First-principles data

Within PBEsol, FePtNi (P3m1, no. 156) is found to have a mean atomic volume of 12.6 Å³ per atom.
Within PBE+D3(BJ), TiSn3Se8 (C2/m, no. 12) is found to have a mean atomic volume of 24.3 Å³ per atom.